Q: What does r²SCAN give for Y on a Hf site at the (-111) twin boundary of monoclinic HfO2 (charge -1e, solute coverage 1/1.32 nm⁻²) (remark: not checked against measurements; no finite-size charge correction; the two grains differ in potential)?
A: The solute binding energy at the most stable site relative to a substitutional site in bulk HfO2, negative if bound is -0.70 eV.